Formula	Symmetry	Case	Functional	Remark	Surface energy [J m⁻²]	lab value
(001)-oriented PtRu2 surface	Immm	16.5 Å film	DFT (LDA)	doubtful: it includes the strain energy of another functional's geometry	3.9	-
YB4	P4/mbm	(100) surface, 7.0 Å film	DFT-PBE	doubtful: it includes the strain energy of another functional's geometry	2.6	-
(001)-oriented Fe2MoB4 surface	Immm	12.5 Å film	DFT-r2SCAN	doubtful: it includes the strain energy of another functional's geometry	2.0	-
(010)-oriented MoW2GeSi5 surface	Cm	4.6 Å film	PET-OMat-S (machine-learned potential)	-	1.9	-
(100)-oriented GaPO4 surface	I-4	4.9 Å film	MACE-MPA-0+D3(BJ) (machine-learned potential)	-	0.9	-
GaAlS3	C2/m	(100) surface, 15.1 Å film	DFT-PBE	-	0.2	-
chalcopyrite CuGaSe2	I-42d	(110) surface, 6.0 Å film	PET-OMAD-S (machine-learned potential)	-	0.4	-
(001)-oriented Ni3GeSi2 surface	Pmmn	14.3 Å film	PW91	doubtful: it includes the strain energy of another functional's geometry	1.2	-
(11-20)-oriented CuPt-ordered Ga2PAs surface	-	7.8 Å film	DFT-PBEsol	-	0.8	-
(11-20)-oriented ZnHgSSe surface	P3m1	8.1 Å film	Stillinger-Weber (force field)	-	0.8	-
(100)-oriented Ni2Co3Si10 surface	C2/m	10.9 Å film	DFT-PBEsol	-	2.1	-
(10-10)-oriented alpha-NiS surface	-	5.9 Å film	DFT-PBEsol	-	0.5	-
ZrTiO4	I-4m2	(100) surface, 3.9 Å film	rigid-ion Morse (force field)	-	1.7	-
(110)-oriented body-centered cubic Nb surface	-	6.9 Å film	optB86b-vdW	-	2.4	Nb (Im-3m): mean surface energy = 2.1 J/m² (high temperature, near melting point)
(11-20)-oriented Al2CuSiN4 surface	P-6m2	6.3 Å film	DFT-PBEsol	-	1.8	-
(11-20)-oriented InCuSe2 surface	R3m	4.2 Å film	DFT-PBE	-	0.2	-